Computed values

WC predicts that ordered TaW0.25Mo0.75 (C2/m, No. 12) (remark: doubtful: it includes the strain energy of another functional's geometry) has a total energy with respect to the Pmmm-ordered phase of 0.281 meV atom⁻¹. DFT (LDA) predicts that InAuAgBa2 (Pmmn, No. 59) (remark: doubtful: it includes the strain energy of another functional's geometry) has a total energy with respect to the Pmmm-ordered phase of -4.824 meV atom⁻¹. DFT-PBEsol predicts that Sn2CdPbTeSe3 (C2, No. 5) has a total energy with respect to the Pmmm-ordered phase of 1.146 meV atom⁻¹. HSEsol gives TiZr2HfN4 (C2, No. 5) (remark: doubtful: it includes the strain energy of another functional's geometry) a total energy with respect to the Pmmm-ordered phase of -6.137 meV atom⁻¹. DFT-r2SCAN gives Cd3MgS3Se (Pmm2, No. 25) a total energy with respect to the Pmmm-ordered phase of -4.562 meV atom⁻¹. MS-B86bl predicts that RuW3Ta4 (C2/m, No. 12) (remark: doubtful: it includes the strain energy of another functional's geometry) has a total energy with respect to the Pmmm-ordered phase of -0.779 meV atom⁻¹. r2SCAN-L predicts that SnCd2PbSe4 (Pmm2, No. 25) (remark: doubtful: it includes the strain energy of another functional's geometry) has a total energy with respect to the Pmmm-ordered phase of -25.16 meV atom⁻¹. EAM (force field) predicts that Co2TiTa (Pmmm, No. 47) (P4/mmm order) has a total energy with respect to the Pmmm-ordered phase of 12.13 meV atom⁻¹. DFT-HSE06 gives Ti3TaMn4 (Fmmm) (remark: doubtful: it includes the strain energy of another functional's geometry) a total energy with respect to the Pmmm-ordered phase of -3.332 meV atom⁻¹. TPSSh gives AuCs4H3 (Pmm2, No. 25) (remark: doubtful: it includes the strain energy of another functional's geometry) a total energy with respect to the Pmmm-ordered phase of 0.010 meV atom⁻¹. r2SCAN+rVV10 gives GaHgZnV (Pmma, No. 51) (remark: doubtful: it includes the strain energy of another functional's geometry) a total energy with respect to the Pmmm-ordered phase of 8.431 meV atom⁻¹. optB88-vdW gives Ta5Nb5Mn2 (Pmm2) (Pmm2 order with 34% unlike pairs) (remark: doubtful: it includes the strain energy of another functional's geometry) a total energy with respect to the Pmmm-ordered phase of -3.422 meV atom⁻¹. MS-B86bl gives Mn4V3Ti (Fmmm, No. 69) (remark: doubtful: it includes the strain energy of another functional's geometry) a total energy with respect to the Pmmm-ordered phase of 2.494 meV atom⁻¹. mBEEF predicts that Ni2MnFe (Pmm2) (remark: doubtful: it includes the strain energy of another functional's geometry) has a total energy with respect to the Pmmm-ordered phase of 32.65 meV atom⁻¹. DFT-HSE06 predicts that In2Bi2AgAu3 (Cm, No. 8) (remark: doubtful: it includes the strain energy of another functional's geometry) has a total energy with respect to the Pmmm-ordered phase of -58.97 meV atom⁻¹.